DFT results

Crystal, Space group, Theory, Electronic permittivity in HSE06
SrCa(O2)2, No. 5, "HSE06, on the structure from r2SCAN", 2.94